Crystal & Space group & System & Functional & Remark & Result \\
\hline
Mo$_{3}$S$_{2}$Se$_{4}$ & Cm, #8 & - & r2SCAN+D3(BJ) & - & unit cell dimension a 12.88 angstrom; lattice parameter b 3.260 angstrom; lattice constant c 9.873 angstrom; density 6.304 g/cm3; ⟨d$_{NN}$⟩ 2.456 angstrom; β (conventional cell) 122.0 ° \\
In$_{7}$GaTe$_{4}$Se$_{4}$ & Pm, #6 & substitutional bismuth impurity at the tellurium site (site 1 of 4), site fraction 1/8 & DFT-LDA & doubtful: it includes the strain energy of another functional's geometry & substitutional energy 1.3 eV \\
Co$_{2}$Ni$_{3}$Ru$_{3}$Ge$_{2}$Si$_{6}$ & P1, #1 & - & DFT (PBEsol) & - & density 7.895 g/cm3; ⟨d$_{NN}$⟩ 2.344 angstrom; unit cell dimension a 6.423 angstrom; lattice parameter b 6.468 angstrom; lattice constant c 6.470 angstrom; average distance between Ni and its 13 nearest neighbours 2.607 angstrom \\
Ti$_{8}$In & I4/mmm, #139 & - & r2SCAN+D3(BJ)-ATM & doubtful: it includes the strain energy of another functional's geometry & ΔH$_{f}$ -0.1 eV/atom \\